monoclinic CsAsH₂(010) surface (Cm, monoclinic), thickness t = 14.8 Å
functional: GGA-PBEsol
calculated minimum direct band gap: 1.896 eV